crystal; space group; system; theory; remark; result
β-gallium(III) oxide; C2/m; Ir at the Ga position (Ir_{Ga}), on the 4i site with 6 O neighbours at a mean 2.00 Å; HSE; -; "highest stable defect charge state 2 e; lowest stable charge state 0.00 e"
α-quartz SiO2(0001) with 9.7 geminal silanols per nm²; -; etch step (*O)2SiF2 + Cl2(g) → (*O)SiClF2 + *OCl (Cl2 breaking the Si-O back bond), 1.44 nm² cell; r2SCAN+rVV10; -; "vibrational zero-point correction to ΔE‡ with respect to the pre-reaction adsorption complex -0.01 eV; ΔZPE (separated reactants → TS) 0.01 eV; ZPE correction to E_ads (before reaction) 0.02 eV"
bare (110) face of RuAl; -; Al atom (bonded to C and 2 Cl, and to 2 Ru and Al of the surface) of intact adsorbed AlMeCl2, coverage 1.00 per nm²; PBEsol ΔSCF on r2SCAN+rVV10 geometries; "not checked against measurements; at best metastable, as a reacted form is lower"; core-level Al 2p3/2 binding-energy shift (relative to Al bonded to C and 2 Cl in gaseous AlMeCl2, after adding the adsorbate-free surface's work function) -3.44 eV
clean (111) surface of rhodium; -; intact adsorbed SiMe3Cl, coverage 1.01 per nm²; r2SCAN on r2SCAN+rVV10 geometries; at best metastable, as a reacted form is lower; adsorbate-modified work function 3.93 eV
surface step TiCl4* + H* → TiCl3* + HCl* on the N/Ti-terminated (100) face of TiN; -; -; optB88-vdW//rev-vdW-DF2; "the same calculation in rev-vdW-DF2 missed its lab check; the saddle is only one stage's, and another may be higher; freeing the products takes more than this barrier; DFT didn't follow the whole path; a reactant or product has no intact minimum"; E_TS − E_IS, with the reactants adsorbed separately as the initial state 2.12 eV
bare Ru(0001); -; "(2,4-dimethylpentadienyl)(ethylcyclopentadienyl)ruthenium adsorbed on a full inhibitor layer of acetylacetone (enol) (bound by Hacac → C5H7O2* + ½ H2; 2.5 per nm²), 1.57 nm² cell"; transition-state theory on rev-vdW-DF2//r2SCAN+rVV10; "not checked against measurements; with estimated vibrations"; "Arrhenius parameter E_a of molecular desorption at 250 °C 0.74 eV; log10 of the rate constant for non-dissociative desorption in s⁻¹ at 150 °C 10.0; log10 of the rate constant for non-dissociative desorption in s⁻¹ at 250 °C 11.7; log10 of the rate constant for non-dissociative desorption in s⁻¹ at 350 °C 12.9"
gaseous SiEt2; -; name: diethylsilicon; binary-encounter-Bethe (BEB) theory on Hartree-Fock orbitals with an ωB97M-V threshold; not checked against measurements; "50 eV total electron ionisation (EI) cross-section 14.5 Å²; 70 eV total electron ionisation (EI) cross-section 15.0 Å²; 100 eV total electron ionisation (EI) cross-section 14.3 Å²; 200 eV total electron ionisation (EI) cross-section 11.0 Å²; 500 eV total electron ionisation (EI) cross-section 6.29 Å²; 1000 eV total electron ionisation (EI) cross-section 3.77 Å²"
otherwise clean Si0.5Ge0.5(001)-2×1, strained to the lattice of Si (−2.0%); -; "reaction Si2H5* → SiH(SiH3)* + H* (decomposition of an adsorbed fragment; the group's H moves to a surface Si atom that is three or more bonds from its site, and its Si atom bonds to a surface Si atom that is bonded to its site) at the two atoms of one dimer (Si-Si2H5 and Si-H), 2.36 nm² cell"; rev-vdW-DF2//r2SCAN+rVV10; "r2SCAN+rVV10 missed its lab check on barriers; a lower path may exist; a spin crossing wasn't calculated; a structure isn't fully relaxed; one random arrangement of the alloy"; "activation energy E_a 1.10 eV; reverse activation energy 0.53 eV; overall energy barrier (largest rise from any state to a later one) 1.10 eV"
ZrCl4 at the mono-H-terminated Si(110) surface, one H per topmost Si; -; coverage 0.80 per nm², intact; r2SCAN+rVV10; not checked against measurements; energy of adsorption, negative when adsorption is favorable -0.38 eV
titanium disilicide; Cmcm; W at the Si position (W_{Si}), the 4c Si site whose nearest neighbor is Si at 2.51 Å; RPBE + defect scattering theory; not checked against measurements; direction-averaged residual resistivity per atomic percent in the dilute limit 94.6 μΩ cm per at.%
S-for-Ni substitution at the (101) twin boundary of MnP-structure NiSi; -; 0.99 solute atoms per nm²; r²SCAN; a lower structure may exist; "closest S-Ni approach 2.24 Å; closest S-Si approach 2.75 Å; Bader charge on the sulfur solute -0.65 e; additional expansion perpendicular to the boundary plane vs. the clean boundary 0.03 Å"
P42/nmc-phase Hf0.5Zr0.5O2 with 6.25% Gd and 3.12% Ti cation substitution, compensated by vacancies on 1.56% of the O sites; -; stress-free, one quasi-random Zr15Hf14Gd2TiO63 cell; r2SCAN+rVV10; "not checked against measurements; 4f levels left out"; computed band gap (counting any defect levels) 4.01 eV
amorphous Al2O3 with 7.2 OH per nm²; -; "reaction O-[C3H9Si]* + MoO2Cl2 → O-MoOCl2(O[C3H9Si])* at a full inhibitor layer of (dimethylamino)trimethylsilane (bound by SiMe3(NMe2) + H* → SiC3H9* + C2H7N; 2.7 per nm²), less one molecule per cell,, 1.11 nm² cell, gas at 10 Pa"; transition-state theory on HSE06-D3(BJ)//r2SCAN+rVV10; "not checked against measurements; from a constrained structure, not a true saddle; one patch of a glass that a learned potential made; the slab has a lower form; with estimated vibrations"; log10 of the first-order rate constant for reaction of the adsorbed species, in s⁻¹, at 400 °C -0.1
clean GaP (110); -; reaction As (adatom) + P (top layer) → As (top layer) + P (adatom) (an adatom's exchange into the top layer), 1.25 nm² cell; transition-state theory on rev-vdW-DF2//r2SCAN+rVV10; "not checked against measurements; a lower path may exist"; "log10 of the rate constant in s⁻¹ at 400 °C 4.2; log10 of the rate constant in s⁻¹ at 550 °C 5.7; log10 of the rate constant in s⁻¹ at 700 °C 6.7"
the gas-phase protolysis SiH(CH3)3 + HCl → SiHCl(CH3)2 + CH4; -; -; transition-state theory with Eckart tunneling on PBE0-D3(BJ)//ωB97X-D3(BJ); the same calculation in ωB97M-V missed its lab check on rates; "log₁₀ of the second-order rate constant (cm³ molecule⁻¹ s⁻¹) in the infinite-pressure limit at 100 °C -32.2; log₁₀ of the second-order rate constant (cm³ molecule⁻¹ s⁻¹) in the infinite-pressure limit at 200 °C -28.1; log₁₀ of the second-order rate constant (cm³ molecule⁻¹ s⁻¹) in the infinite-pressure limit at 300 °C -25.5; log₁₀ of the second-order rate constant (cm³ molecule⁻¹ s⁻¹) in the infinite-pressure limit at 400 °C -23.6"
amorphous In-Ga-Zn-O (In:Ga:Zn = 3:1:2); -; O atom (bonded to 3 In and 1 Ga at 1.85 to 2.36 Å), defect-free, quenched sample 3; r2SCAN with semicore states; "such values missed their lab check; a learned potential made the glass"; ¹⁷O quadrupolar coupling constant C_Q -4.04 MHz
isolated Ti⁰–Ru⁰ atom pair; -; lowest electronic state found, head-on collision, by centre-of-mass energy; scalar-relativistic LDA; not checked against measurements; "r_min(E = 1 eV) 1.402 Å; r_min(E = 3 eV) 1.375 Å; r_min(E = 10 eV) 1.303 Å; r_min(E = 30 eV) 1.179 Å; r_min(E = 100 eV) 0.986 Å; r_min(E = 300 eV) 0.793 Å"
ordered Hf0.5Zr0.5O2; Pc; Al at the Zr position (Al_{Zr}), polar orthorhombic phase, Hf and Zr in alternate (001) planes, charge +1, spin 1, about C1 symmetry, nucleus: Hf with 7 O at 2.09 to 2.21 Å, 2.17 Å from the atom with the most spin; r2SCAN on HSE06 geometries; a lower, rearranged state exists; net spin within the atom's Voronoi cell -0.013 electrons
aqueous complex formation ([Pb(H2O)6]^2+ + C3H3N2^- = [Pb(C3H4N2)(OH)(H2O)2]^+ + 3 H2O); -; ligand, in any protonation state: pyrazole; PBE0-D3(BJ)/SMD//B3LYP-D4 with no outer waters; "the same calculation in ωB97M-V/SMD missed its lab check; the method's mean absolute error on like measurements is 8.8 log units"; log₁₀ K_bind (25 °C) 16.8
dangling bond of a carbon antisite (top-layer silicon site, bonded to three carbon atoms) near the polar-face 4H-SiC–SiO2 interface of model 4; -; 0.9 Å into the 4H-SiC from interface 1, the Si face, (0001), of 4H-SiC against SiO2, total charge +1, reaction: C-H + H in a bond of the channel → bare C + H2; HSE; "one path at one site in one model; the bonds that change differ from those named; the reactants have a lower arrangement; this method missed its lab check"; "forward reaction barrier 1.76 eV; reaction energy 0.92 eV"
bare copper(111); -; "tetrakis(dimethylamido)hafnium adsorbed on a full inhibitor layer of 1,3-dimethylimidazol-2-ylidene (bound by IMe → C5H7N2* + ½ H2; 3.4 per nm²), 1.48 nm² cell"; transition-state theory on optB88-vdW//r2SCAN+rVV10; "not checked against measurements; with estimated vibrations"; "Arrhenius parameter E_a of molecular desorption at 250 °C 0.82 eV; log10 of the rate constant for non-dissociative desorption in s⁻¹ at 150 °C 9.3; log10 of the rate constant for non-dissociative desorption in s⁻¹ at 250 °C 11.2; log10 of the rate constant for non-dissociative desorption in s⁻¹ at 350 °C 12.4"
α-gallium(III) nitride; -; Os at the Ga position (Os_{Ga}), net spin 0 μB at charge +1 and 1 μB at charge 0; HISS; such values missed their lab check; "vertical emission energy for recombination of a conduction band electron with the defect in charge state +1 0.21 eV; vertical excitation energy from the defect level to the CBM, initial charge state 0 1.63 eV; vertical transition energy for radiative hole capture, initial charge state 0 2.43 eV; vertical photoionization energy for hole emission from charge state +1 3.85 eV"
the gas-phase dissociative electron attachment e⁻ + ZnCl(OiPr) → Zn(OiPr) + Cl⁻; -; -; CCSD(T)//ωB97X-D3(BJ); not checked against measurements; 0 K thermochemical limit for the reaction 1.02 eV
indium gallium zinc oxide; R3m; interstitial Fe atom (Fe_{i}), in the growth that favours it most, with chemical potentials relative to the elements of 0 eV for Fe; r2SCAN with HSE06 band edges; "a lower state may be missing; not checked against measurements"; "formation energy (charge +2, Fermi level at VBM) -2.76 eV; formation energy (charge +1, Fermi level at VBM) 0.14 eV"
the aqueous cleavage of the Si-O bond of Si(CH3)(OH)2-OSiH3 (a cluster model of a low-k organosilicate) by HF; -; 3 further explicit waters, etchant at 1 mol/L, associative path; r2SCAN-D4/SMD//B3LYP-D4; this method missed its lab check; "Gibbs free energy of the reactant complex relative to the separated reactants at 25 °C 8.6 kJ/mol; Gibbs free energy difference ΔG at 25 °C of transition state 1 (Si-F formation accompanied by H transfer) with respect to the sum of the isolated reactants 64.2 kJ/mol; G_rel of the 1st intermediate (adduct, T = 25 °C, referenced to separated reactants) 55.6 kJ/mol; Gibbs energy ΔG of the 2nd intermediate (addition complex) relative to the infinitely separated reactants at 25 °C 46.2 kJ/mol; G(product complex) − G(separated reactants) at 25 °C 4.6 kJ/mol"
amorphous In-Ga-Zn-O (In:Ga:Zn = 1:3:2); -; "Zn atom (neighbours O at 1.91, 1.93, 1.93 and 2.04 Å; nearest metal Zn at 2.90 Å; 3.13 Å from the defect) at interstitial H (charge 0; as H on metal; nearest metals Zn at 1.8 Å, Ga at 1.9 Å, Ga at 2.8 Å, Ga at 2.8 Å and Zn at 3.1 Å)"; HSE06 on r2SCAN geometries; "a learned potential made the glass; this form is never the stable one in HSE06"; "N_s↑ − N_s↓ in the atom's PAW sphere -0.003 electrons; p-electron spin moment of the atom within its PAW sphere -0.003 electrons; d-orbital spin population in the atom's PAW sphere 0.011 electrons"
gaseous GeF4(OMe2); -; name: (dimethyl ether)tetrafluorogermanium; binary-encounter-Bethe (BEB) theory on Hartree-Fock orbitals with an ωB97M-V threshold; not checked against measurements; "k_ion (Maxwellian electrons, k_BT = 2 eV) 4.5e-17 m³/s; k_ion (Maxwellian electrons, k_BT = 3 eV) 6.2e-16 m³/s; k_ion (Maxwellian electrons, k_BT = 5 eV) 6.6e-15 m³/s; k_ion (Maxwellian electrons, k_BT = 10 eV) 5.3e-14 m³/s"
aluminum; Fm-3m; [010] step on the (100) surface, unreconstructed, one layer high, from the vicinal (501) surface with terraces 10.0 Å wide; r2SCAN+rVV10 on rescaled PBEsol geometries; "rough, as it depends on the slab's thickness; such dipoles came out smaller than the few measured ones"; step-edge dipole p_step per unit cell along the step (positive if the work function drops) 0.073 D
bond scission in Si3H8* giving SiH3SiH2SiH2* + H* on Si-terminated tetragonal MoSi2(112) after adsorption of an additional 16.9 Si atoms nm⁻²; -; 1.24 nm² cell; RPBE//rev-vdW-DF2; "the layer has a lower arrangement that the search missed; the surface itself rearranges; counts from the reactant's rearranged layer"; "TS energy vs. gas-phase reactant 1.06 eV; transition-state energy relative to that on the clean surface, both referenced to the gas phase 0.33 eV"
cobalt monosilicide; P213; site-exchange disorder, long-range order parameter 0.50, where 1 is ordered and 0 random, begun with parallel moments; LDA on PBEsol geometries; "the lattice partly rebuilt itself on relaxing; a cell changed shape, which a film might not allow; not fully relaxed"; "mean absolute local magnetic moment 0.01 μ_B; maximum absolute atomic magnetic moment 0.93 μ_B"
gas-phase dissociative electron attachment e⁻ + Se(NMe2)(OH) → Se(OH)⁻ + NMe2; -; -; r2SCAN-D4//ωB97X-D3(BJ); not checked against measurements; 0 K thermochemical limit for the reaction 0.39 eV
the reaction CH3CH2CH3* → CH3CH2CH2* + H* on Ru/Si-terminated CsCl-type RuSi(110); -; -; r2SCAN+rVV10//rev-vdW-DF2; the same calculation in rev-vdW-DF2 missed its lab check; "E_TS − E_IS, with the adsorbed reactant as initial state 1.07 eV; TS energy vs. gas-phase reactant 0.64 eV"